Simulation summary

Within DFT (LDA), Pb substituting for P in ZrP2S6 (space group P42/m) (1 in 8) is found to have a substitution energy of 2.86 eV.
Be substituting for Al in Al (space group I4/mmm) (1 in 36) was studied in r²SCAN-L (remark: doubtful: it includes the strain energy of another functional's geometry), where its substitution energy equals 0.62 eV.
Within MACE-MPA-0 (machine-learned potential), a Si_C center (site 1 of 2) in TaNb2C3 (space group C2/m) (substitution level 1/18) is found to have a substitution energy of 2.32 eV.
Bi substituting for Te in RhGeTe (space group Pbca) (1 in 8) was studied in optB88-vdW (remark: doubtful: it includes the strain energy of another functional's geometry), where its substitution energy equals 0.97 eV.
A Br_S center in CuBS2 (space group I-42d) (substitution level 1/16) was studied in r²SCAN+D4 (remark: doubtful: it includes the strain energy of another functional's geometry), where its substitution energy equals 2.25 eV.
A W_Mo center in Sn2Mo2S7Te (space group Cm) (substitution level 1/6) was studied in DFT (r2SCAN), where its substitution energy equals 0.16 eV.
An Ag_Ca center in infinite-layer CaCuO2 (substitution level 1/8) was studied in DFT (PBEsol), where its substitution energy equals 6.70 eV.
An In_Ga center (4-fold site) in BaAu2Ga2 (space group P4/nmm) (substitution level 1/16) was studied in optB88-vdW (remark: doubtful: it includes the strain energy of another functional's geometry), where its substitution energy equals 0.18 eV.
Within DFT (r2SCAN), an Al_Ga center (14-fold site) in Rh2NiGa3 (space group P4/mmm) (substitution level 1/12) is found to have a substitution energy of -0.77 eV.
A Ta_Hf center in La3HfBi5 (space group P63/mcm) (substitution level 1/4) was studied in hybrid DFT (HSE06), where its substitution energy equals 1.42 eV.
An In_Ti center in MoSi2-type Ti2Pd (space group I4/mmm) (substitution level 1/18) was studied in r²SCAN+D3(BJ)+SOC (remark: doubtful: it includes the strain energy of another functional's geometry), where its substitution energy equals 0.20 eV.
A Pt_Ir center in SrLaIr2Ga2 (space group P-3m1) (substitution level 1/8) was studied in DFT (r2SCAN), where its substitution energy equals -0.95 eV.
A Cd_Mg center (next to 3 Mg, 3 Pd and 1 Zn) in Mg6Pd2Zn (space group P-3m1) (substitution level 1/24) was studied in DFT (r2SCAN), where its substitution energy equals 0.08 eV.
Vanadium replacing Pt in Ti3Pt (space group Pm-3n) (substitution level 1/8) was studied in BEEF-vdW (remark: doubtful: it includes the strain energy of another functional's geometry), where its substitution energy equals 2.95 eV.
A Pd_Ni center in NiCo2Ge2 (space group P-6m2) (substitution level 1/6) was studied in PET-OMat-S (machine-learned potential) (remark: not the ground state), where its substitution energy equals 0.82 eV.
Within DFT (PBEsol), a Mo_V center in V3S4 (space group P63/m) (substitution level 1/12) is found to have a substitution energy of 0.81 eV.